First-principles data

B3PW91 gives Al2As3B [P3m1] (+3% biaxial strain in the (0001) plane) a computed band gap of 1.35 eV.
DD-RSH-CAM predicts that AlBGa2P4 [Amm2] (-4.5% uniaxial strain along [010], other dimensions held) has a computed band gap of 1.37 eV.
WC gives NiAs-type RhBi [P63/mmc] a computed band gap of 0.00 eV. Measurements on it find a band gap of 0 eV (B8_1, a metal, no gap).
DFT-r2SCAN predicts that CaO3 [Aea2] (+1.5% biaxial strain in the (001) plane, other dimensions held) has a computed band gap of 2.97 eV.
DFT-HSE06 predicts that Ca2O4Sn [Pbam] (+1.5% biaxial strain in the (001) plane) has a computed band gap of 4.51 eV. Experimentally, unstrained Ca2O4Sn (Pbam) has a band gap of 5.05 eV.
PBE0@PBE gives half-Heusler LiMgSb [F-43m] a computed band gap of 2.28 eV.
DFT-HSE06 gives Mn2O6Zr [P-31m] (at 2.5 GPa) (remark: not the ground state) a computed band gap of 3.59 eV.
HISS gives GaLaTe2 [Pmc2_1] a computed band gap of 1.37 eV.
DFT-HSE06 gives CNNbTa [R3m] a computed band gap of 0.00 eV.
DFT-r2SCAN gives FeNb2V3 [R-3m] (-1.5% biaxial strain in the (0001) plane) a computed band gap of 0.00 eV.
HSE12 predicts that Ag3In2 [P-3m1] has a computed band gap of 0.00 eV.
DFT-r2SCAN gives In3Mg3PdRh2 [P-62m] a computed band gap of 0.00 eV.